Simulation summary

## LaRhIrAs<sub>2</sub> in #129
r2SCAN results
principal component of the electric field gradient at the lanthanum site: 0.21 ×10²¹ V/m²
quadrupole asymmetry parameter for lanthanum: 0.00
magnitude of C<sub>Q</sub>(La): 1.06 MHz
max. NQR freq. (La): 0.228 MHz
principal component of the electric field gradient at the rhodium site: -3.97 ×10²¹ V/m²
quadrupole asymmetry parameter for rhodium: 0.00